* RbPbMgCl6 [P-31c, no. 163]: r²SCAN+rVV10 mean Bader charge (Rb) 0.89 e, mean Bader charge (Pb) 1.50 e, mean Bader charge (Mg) 1.74 e, mean Bader charge (Cl) -0.69 e
* SrAu3Al3 [Pmmn, no. 59]: r2SCAN mean Bader charge (Sr) 1.41 e, mean Bader charge (Au) -2.14 e, mean Bader charge (Al) 1.67 e